Simulation summary

Q: What does HSE06 on r²SCAN geometries give for cubic BN (F-43m) doped with O on 3.12% of the N sites (2.7×10²¹ cm⁻³) (neutral dopants arranged periodically, fixed undoped r2SCAN cell, without spin-orbit interaction) (remark: this method missed its lab check)?
A: The electron optical mass (pristine host, rigid-band model, same carrier concentration) is 0.431 m_0 and the bare plasma energy for the same number of electrons in the rigid bands of the undoped host is 2.92 eV.